Calculated properties

We ran r²SCAN+rVV10 on Ba2SiSe4 [P2_1/m] (at 300 K) and found that its cubic-to-harmonic force ratio in percent at classical thermal displacements is 19, its percent 4-phonon contribution to τ⁻¹ of heat-carrying phonons is 14 and its percentage contribution of tunneling to thermal conductivity is 14.
We ran HSE06 with spin–orbit coupling on γ-InSe [R3m] and found that its conductivity-to-relaxation-time ratio (undoped, a direction, 600 K) is 4e-05 ×10¹⁸ per Ω m s, its conductivity-to-relaxation-time ratio (undoped, a direction, 900 K) is 0.0028 ×10¹⁸ per Ω m s, its ratio of c-axis electrical conductivity to relaxation time at 600 K without doping is 8.4e-05 ×10¹⁸ per Ω m s and its ratio of c-axis electrical conductivity to relaxation time at 900 K without doping is 0.0056 ×10¹⁸ per Ω m s.
When RhPtBaO6 [P312] is calculated with DFT-HSE06, the ε_inf is 15.1, the refractive index is 3.89, the n_max − n_min is 2.161, the R (below Eg) is 0.349 and the electronic polarizability αe is 26.9 Å³ per formula unit.
When ordered CdTe0.5Se0.25S0.25 [I-42m] is calculated with r²SCAN and r²SCAN+rVV10 (remark: signs depend on the cell's orientation), the electronic contribution to the electro-optic coefficient r41 is -3.35 pm/V and the electronic contribution to the electro-optic coefficient r63 is -3.33 pm/V.
We ran DFT-r2SCAN on MnMgN2 [R-3m] (at 300 K) and found that its lattice thermal conductivity κL in the a direction is 38 W/(m K), its b-axis lattice thermal conductivity is 38 W/(m K) and its κL along c is 24 W/(m K).
When SnAuY [P6_3mc] is calculated with DFT-r2SCAN, the electron-phonon resistivity at 300 K is 49.0 μΩ-cm.
When AgIn2PSe2 [I-4m2] is calculated with r²SCAN and r²SCAN+rVV10, the ε_inf is 9.07, the vibrational part of the static dielectric constant is 2.89, the refractive index is 3.01, the n_max − n_min is 0.066, the R (below Eg) is 0.251 and the electronic polarizability αe is 28.1 Å³ per formula unit.
When electrons in Sr3Al2O6 [I4/mmm] is calculated with r²SCAN with spin–orbit coupling, the peak τ-scaled power factor σS²/τ at 300 K under the constraint abs(S) ≥ 100 μV K⁻¹ is 6.9 ×10¹⁰ W/(m K² s).